With PBEsol, we obtain for Si: silicon with 1 B and 2 P added, and 2 Si removed, in charge state +1, structure 191b1f an energy from the start of -1.42 eV.
With PBEsol, we obtain for HfO2: polar orthorhombic HfO2 with 1 Sr and 2 H added, and 1 Hf and 1 O removed, in charge state +1, structure 4bd2af an energy from the start of -0.35 eV.